Calculated properties

Crystal & Space group & Case & Method & Remark & Result & measured \\
\hline
CrFeNi₁₄ & P4/mmm, No. 123 & palladium-for-nickel substitution (site 1 of 5), 1 out of 28 & r²SCAN & - & density of states within about 0.4 eV of the Fermi energy 1.079 states/eV per atom; spin polarization ratio near the Fermi energy -43.66 %; total magnetic moment per cell 30.97 μ_B; maximum atom-resolved spin moment 3.201 μ_B & - \\
Zr₃AlC₂ MAX phase & - & lanthanum-for-zirconium substitution (6-fold site), 1 out of 24 & r2SCAN+SOC & doubtful: it includes the strain energy of another functional's geometry & substitutional energy 4.02 eV & - \\
beta-gallium(II) selenide & - & rhodium-for-selenium substitution, 1 out of 16 & rVV10 & doubtful & substitutional energy 2.43 eV & - \\
HfZr2V2N5 & R-3m & neutral N vacancy (next to 3 V and 3 Zr), 40-atom cell & r²SCAN & doubtful & mean outward displacement of first-shell atoms from the defect site 0.053 angstrom; maximum atomic displacement in the host lattice 0.081 angstrom & - \\
Co₂Ag₂Cu(001) slab & C2/m, No. 12 & film 5.5 angstroms in thickness & HSE06 & - & magnetic moment 0.86 μ_B/atom & - \\
CaMgP & I4/mmm, No. 139 & - & LDA & - & VRH shear modulus G 49.76 GPa; aggregate Young's modulus Y (VRH) 118.5 GPa; elastic stiffness c11 121.0 GPa; elastic stiffness c12 49.70 GPa; elastic stiffness c13 21.61 GPa; elastic stiffness c33 146.7 GPa & - \\
Hf₃Ti₂S₄Se₆ & - & two-dimensional structure & r²SCAN & - & conduction band minimum below the vacuum level 5.35 eV & - \\
Mg₃SeS₂ & Pm, No. 6 & - & HSE06 & - & mean Se–neighbor distance (4 nearest neighbors) 2.547 angstrom; mean S–neighbor distance (4 nearest neighbors) 2.463 angstrom & - \\
In₂AlPAs₂(100) slab & I4̄m2, No. 119 & film 8.3 angstroms in thickness & LDA & - & computed bandgap 1.10 eV & - \\
AuAg₂Sn & I4̄m2, No. 119 & platinum-for-silver substitution (site 1 of 2), 1 out of 16 & LDA & doubtful: it includes the strain energy of another functional's geometry & substitutional energy -0.43 eV & - \\
ZnAl2O4 & Cmcm & - & SevenNet-0+D3(BJ) (machine-learned potential) & - & bulk modulus B 209 GPa & ZnAl2O4 (gahnite, Fd-3m): bulk modulus 209 GPa (single crystal, adiabatic, natural crystal, ultrasonic) \\
AuAg & P6̄m2, No. 187 & - & r²SCAN & - & heat of formation -0.06 eV atom⁻¹ & Ag0.5Au0.5 (alloy, Fm-3m): formation enthalpy -0.95 kcal/mol (solid solution) \\
AlB2-type zirconium diboride & - & sodium-for-zirconium substitution, with 5.56% sodium & SOGGA & - & density of states within about 0.4 eV of the Fermi energy 0.113 states/eV per atom & - \\
HfGe₃O₈ & P2/m, No. 10 & neutral vacancy on the oxygen sublattice (site 4 of 4), 48-atom cell, chemical potentials of the pure elements & r²SCAN & - & formation energy E_f 5.81 eV & - \\
BaCu₂O₄ & I4₁/a, No. 88 & neutral vacancy on the barium sublattice, 28 atoms per supercell & DD-r2SCANH & - & computed largest gap near E_F 0.748 eV; computed energy gap between occupied and unoccupied states 0.000 eV; total magnetic moment per cell 2 μ_B; maximum atom-resolved spin moment 0.230 μ_B & - \\
RhPt₃(111) slab & Pm3̄m, No. 221 & film 4.5 angstroms in thickness & r2SCAN+SOC & doubtful & density of states within about 0.2 eV of the Fermi energy 1.870 states/eV per atom & - \\
Pb3ZrTiSnO9 & Cm & - & r²SCAN & - & heat of formation -2.32 eV atom⁻¹ & - \\
Ir3Ni7 & C2/m & - & r²SCAN & - & unit cell dimension a 12.96 angstrom; b-axis length 3.619 angstrom; lattice parameter c 5.079 angstrom; ρ_calc 14.09 g/cc; average nearest-neighbor distance 2.508 angstrom; conventional-cell β 102.3 deg & - \\
CoPt₂Ni₉ & P3̄m1, No. 164 & - & r2SCAN+rVV10 & - & cell volume per atom 11.4 Å³ per atom & - \\
Y2AgSe & Cmcm & (110) surface, 7.8 Å film & HSEsol & - & density of states within about 0.2 eV of the Fermi energy 0.605 states/eV per atom & - \\
BaPd₂Al₅(100) slab & Immm, No. 71 & film 10.4 angstroms in thickness & BEEF-vdW & - & density of states within about 0.2 eV of the Fermi energy 0.579 states/eV per atom & - \\
Sr₂Pd₄GeBi₃ & P4̄m2, No. 115 & neutral palladium antisite on the bismuth site (5-fold site), 30 atoms per supercell & PBEsol & - & density of states within about 0.4 eV of the Fermi energy 0.536 states/eV per atom & - \\
LaCuNiGe₂ & P4/nmm, No. 129 & - & PBEsol & - & bulk modulus B 117 GPa & - \\
Sr₇Ag₃ & P6₃mc, No. 186 & indium-for-silver substitution, 1 out of 12 & optPBE-vdW & - & density of states within about 0.4 eV of the Fermi energy 0.919 states/eV per atom & - \\